Simulation summary

ScCu5 (P6/mmm) / WC / formation energy: -0.13 eV per atom